{"formula": "vacuum-separated HfO2 (100) slab containing 6 cation planes and constructed from the non-centrosymmetric orthorhombic structure (space group Pca2_1)", "case": "polar axis c, 1×2 cell, bare, doped with 1 N for O and 1 F for O per 51 Å² cell, dopants in the outermost cation layer", "xc": "PBEsol on r²SCAN+rVV10 geometries", "remark": "the same calculation in r2SCAN+rVV10 missed its lab check; the doped film is only metastable with the dopants in the middle", "dopant segregation energy with respect to the film centre (negative if favourable) [eV per N]": -0.925}
{"formula": "α-cristobalite SiO2(101) slab with 4.9 single Si–OH groups per square nanometer of surface", "case": "reaction O-H* + SiHMe(OEt)2 → O-SiHMe(OEt)* + EtOH (first ligand exchange), 1.63 nm² supercell", "xc": "HSE06-D3(BJ)//r²SCAN+rVV10", "energy of the slab's lowest unoccupied state relative to the vacuum level after reaction and removal of any gas-phase product [eV]": -0.93}
{"formula": "wurtzite GaN", "sg": "P63mc", "case": "Sc on Ga's site next to interstitial N, charge -1, atom: Ga with 5 N at 1.96 to 2.17 Å, 2.2 Å from the defect", "xc": "DFT (r2SCAN)", "net Bader charge on Ga in the ground state [e]": 1.67, "Δq_Bader(Ga) relative to the pristine bulk [e]": 0.06}
{"formula": "zinc-blende InP", "sg": "F-43m", "case": "O on P's site next to Si on In's site, in its lowest form at each charge", "xc": "hybrid DFT (HSE06)", "relaxation volume for q = +2, EF at the VBM [Å^3]": -11.1, "relaxation volume for q = +2, EF at the CBM [Å^3]": 17.3, "lowest (most negative or least positive) strain derivative of the formation energy among defect orientations, (001) biaxial tension, charge state +2, Fermi level at the valence band maximum [meV/%]": 11, "biaxial strain coefficient of the defect formation energy ((001) plane, tensile positive), highest value over all orientations, charge state +2, Fermi energy at the valence-band edge [meV/%]": 111, "rate of change of the formation energy with uniaxial-stress tensile strain along [110], q = +2, Fermi energy at the valence band edge, lowest value over orientations [meV/%]": -13, "strain coefficient of the formation energy (tension positive) for uniaxial loading along [110] with free lateral relaxation, most positive over orientations, charge +2, Fermi level at EV [meV/%]": 92}
{"formula": "isolated Zn adatom at the A-type step (square microfacet) of Hf(0001)", "xc": "transition-state theory on PBEsol", "remark": "the same calculation in r2SCAN+rVV10 missed its lab check on barriers", "per-path rate constant for adatom hopping on the terrace at 25 °C [s⁻¹]": 7.3e+09, "per-path rate constant for adatom hopping on the terrace at 100 °C [s⁻¹]": 2.3e+10, "per-path rate constant for adatom hopping on the terrace at 250 °C [s⁻¹]": 8.4e+10}
{"formula": "non-crystalline In-Zn oxide of metal composition In:Zn = 1:2", "case": "Zn atom (bonded to 4 O; to 5 O without the defect; 3.80 Å from the defect) at interstitial H (charge -1; as a hydroxyl; nearest metals Zn at 2.4 Å, Zn at 2.4 Å, Zn at 2.4 Å, Zn at 2.4 Å and In at 2.5 Å)", "xc": "LAK on r²SCAN geometries", "remark": "such values missed their lab check; a learned potential made the glass; it may ionize in a larger cell; metals trap two of the electrons, and in HSE06 such forms are almost never as stable as charge +1", "⁶⁷Zn C_Q [MHz]": -35.5}
{"formula": "gaseous NH", "case": "name: imidogen", "xc": "binary-encounter-Bethe (BEB) theory on G0W0 levels//ωB97X-D3(BJ)", "remark": "not checked against measurements", "200 eV total electron ionisation (EI) cross-section [Å²]": 1.78, "500 eV total electron ionisation (EI) cross-section [Å²]": 1.08, "1000 eV total electron ionisation (EI) cross-section [Å²]": 0.664}
{"formula": "zinc-blende ZnS(110), with one H2S for each top Zn, a third of them split into SH and H", "case": "band of the bend of SH bonded to Si and Zn (mixed with the rock of CH3 bonded to Si; the higher in wavenumber of 2 such; one mode per cell) at the reacting site after the step S-H* + SiMe3(NMe2) → S-SiMe3* + HNMe2, 1.2 nm² cell", "xc": "r²SCAN+rVV10", "remark": "the product may have lower forms", "harmonic frequency ω [cm-1]": 661, "harmonic frequency ω of the deuterated analog (D for H) [cm-1]": 488}